A film, in (10$\bar{1}$0) orientation, of NiCdSn$_{2}$ (about 7 Å thick, orientation given in the ordered crystal's axes, with germanium in place of the outermost tin) was studied in PBE, where its DOS within ~0.2 eV of E$_{F}$ equals 0.492 states/eV per atom.

TiVSi$_{4}$ (space group Amm2) was studied in optB88-vdW, where its DOS within ~0.2 eV of E$_{F}$ equals 0.484 states/eV per atom.

A (001)-oriented surface of o-zirconium ruthenium phosphide (film thickness 7.3 Å) was studied in PBEsol, where its DOS within ~0.2 eV of E$_{F}$ equals 0.891 states/eV per atom.

A (111)-oriented surface of LaIn$_{3}$ (space group Pm$\bar{3}$m) (film thickness 5.4 Å) was studied in PBEsol+D3(BJ), where its DOS within ~0.2 eV of E$_{F}$ equals 0.539 states/eV per atom.

B1 hafnium nitride was studied in r2SCAN+SOC, where its DOS within ~0.2 eV of E$_{F}$ equals 0.298 states/eV per atom and its average electron speed at the Fermi level equals 10.84 10⁵ m/s.

The (110) surface of CoCuAl (space group F-43m) (9.7 Å film) was studied in LDA, where its DOS within ~0.2 eV of E$_{F}$ equals 0.821 states/eV per atom, its spin polarization near the Fermi level equals -32.12 % and its highest spin magnetic moment among all atomic sites equals 0.549 μ_B.

A (100) film of SnGe (about 11 Å thick, with Pb for the outermost Sn) was studied in PBEsol, where its DOS within ~0.2 eV of E$_{F}$ equals 0.394 states/eV per atom.

Within LDA, a (100)-oriented surface of ordered PtGe$_{0.5}$Si$_{0.5}$ (space group Pmn2$_{1}$) (film thickness 7.3 Å) is found to have a DOS within ~0.2 eV of E$_{F}$ of 0.401 states/eV per atom.